Task: estimate the r2SCAN on r2SCAN+rVV10 geometries result for a surface O atom (bonded to 2 H and Hf; 0.5 Å above the adsorbate-free surface's top heavy atom) beside intact adsorbed CoCp(CO)2 on (-111)-oriented monoclinic HfO2 after surface hydroxylation (2.3 × 10¹⁴ terminal and 2.3 × 10¹⁴ bridging OH groups/cm²) (coverage 0.76 per nm²) (remark: a bond of the surface opens).
Answer: Bader atomic charge q(O) in the electronic ground state -1.32 e

Task: estimate the r2SCAN on r2SCAN+rVV10 geometries result for a surface O atom (bonded to H and 2 Al, and to S of the adsorbate; donating 2 H bonds to O; level with the adsorbate-free surface's top heavy atom) beside adsorbed atomic S on hydroxylated α-Al2O3(0001) (15.3 bridging OH/nm²) (coverage 0.73 per nm²).
Answer: Bader atomic charge q(O) in the electronic ground state -1.34 e and QTAIM charge of O in the presence of the core hole, including the hole's charge -1.05 e

Q: What does r2SCAN on r2SCAN+rVV10 geometries give for an O atom (in Cl2H2MoNO; bonded to Mo) of the adsorbed product of the step O-MoOCl3* + NH3 → O-MoOCl2(NH2)* + HCl (earlier: MoOCl4 binds at O-H and loses Cl as HCl) on α-cristobalite SiO2(101) with 4.9 single silanols per nm² (coverage 0.61 per nm²) (remark: the product may have lower forms)?
A: The Bader atomic charge q(O) in the electronic ground state is -0.69 e, the QTAIM charge of O in the presence of the core hole, including the hole's charge is -0.46 e and the Bader electrons gained by the adsorbate upon core-hole creation (overestimates the charge transfer) is 0.25.

Task: estimate the r2SCAN on r2SCAN+rVV10 geometries result for an O atom (bonded to H and C, and to 2 Ta of the surface) of intact adsorbed MeOH on bare Ta(110) (coverage 0.81 per nm²) (remark: at best metastable, as a reacted form is lower).
Answer: Bader atomic charge q(O) in the electronic ground state -1.34 e, QTAIM charge of O in the presence of the core hole, including the hole's charge -0.99 e and Bader electrons gained by the adsorbate upon core-hole creation (overestimates the charge transfer) 0.62

Q: What does r2SCAN on r2SCAN+rVV10 geometries give for a surface O atom (bonded to 4 Mg, and to C of the adsorbate; 0.3 Å above the adsorbate-free surface's top heavy atom) beside intact adsorbed W(CO)6 on clean (100)-oriented MgO surface (coverage 0.71 per nm²)?
A: The Bader atomic charge q(O) in the electronic ground state is -1.42 e and the QTAIM charge of O in the presence of the core hole, including the hole's charge is -0.84 e.

Q: What does r2SCAN meta-GGA give for oxygen interstitial migration in tantalum heminitride (space group #162) (at the highest saddle for diffusion within the (001) plane, O next to 4 Ta)?
A: The partial charge on oxygen from Bader analysis is -1.32 e and the V_Bader(O) is 9.6 Å3.

Task: estimate the r2SCAN meta-GGA result for a vacancy–hydrogen defect pair (v_Ga–H_i) in beta-gallia (space group #12) (charge -2, on the Ga site with 4 O at 1.84 to 1.87 Å, the Ga site with 4 O at 1.84 to 1.87 Å and the Ga site with 4 O at 1.84 to 1.87 Å).
Answer: QTAIM charge of a single O atom 3.2 Å away from the defect centre -1.29 e, 2-atom average of the O net atomic charge (Bader) at 3.8 Å from the defect center -1.30 e, QTAIM charge of a single O atom 4.3 Å away from the defect centre -1.31 e, QTAIM charge of a single O atom 5.5 Å away from the defect centre -1.27 e and QTAIM charge of a single Ga atom 5.6 Å away from the defect centre 1.99 e

Q: What does r2SCAN on r2SCAN+rVV10 geometries give for an O atom (bonded to Mo) of intact adsorbed MoO2Cl2 on clean (10-10)-oriented AlN surface (coverage 1.08 per nm²) (remark: partly dissociated, with a bond stretched by over 18%; at best metastable, as a reacted form is lower)?
A: The Bader atomic charge q(O) in the electronic ground state is -0.73 e.